{"formula": "antipolar Pbca-Hf0.5Zr0.5O2 with 6.25% of the host cations replaced by magnesium and 6.25% by tungsten", "case": "stress-free, one quasi-random Hf14Zr14Mg2W2O64 cell", "xc": "r²SCAN+rVV10", "Q_Bader(Mg), mean [e]": 1.78, "Q_Bader(Hf), mean [e]": 2.73, "Q_Bader(Zr), mean [e]": 2.69, "Q_Bader(W), mean [e]": 3.15, "Q_Bader(O), mean [e]": -1.34}
{"formula": "antipolar orthorhombic (Pbca) ZrO2 with Mg on 6.25% of the cation sites and compensating vacancies on 3.12% of the O sites", "case": "clamped to the polar phase's (001) plane at +2% biaxial strain, in its own lowest orientation, one quasi-random Zr30Mg2O62 cell", "xc": "r²SCAN+rVV10", "Q_Bader(Mg), mean [e]": 1.77, "Q_Bader(Zr), mean [e]": 2.68, "Q_Bader(O), mean [e]": -1.35}